Simulation summary

Crystal  Symmetry  Case  Functional  Remark  Computed band gap [eV]
triclinic Ag4S3O3  P1  +2% biaxial strain in the (100) plane  r2SCANh  doubtful  0.72
trigonal MgBeZn4Se6  P3m1  -  revM06  -  4.38
cubic Mg2CdNd  Fm-3m  -  HSE12  -  0.00
trigonal MoVRuC  P-3m1  -  rMS-RPBEl  -  0.00
trigonal InGaSe2  P3m1  at 0.5 GPa  DD-PBE0  -  1.27
orthorhombic ScAl2N3  Imm2  -  LDA  -  2.41
InGa2AlP4  P-42m  -  LDA  -  1.25
PtRh3  Cmmm  -  HISS  -  0.00